Task: estimate the r2SCAN result for the (101) surface of Ta2Mo2C3 (space group C2/m).
Answer: surface formation energy 2.05 J/m2

Q: What does r2SCAN+rVV10 give for a (041)-oriented surface of TaNbB (space group Cmcm, No. 63)?
A: The surface formation energy is 3.34 J/m2.

Task: estimate the r2SCAN result for a (511)-oriented surface of Mg5Pd6Ag4Si16 (space group F-43m, No. 216).
Answer: surface formation energy 0.96 J/m2

Task: estimate the r2SCAN+rVV10 result for a (210)-oriented surface of Zr3Cd2O (space group P4132, No. 213).
Answer: surface formation energy 1.83 J/m2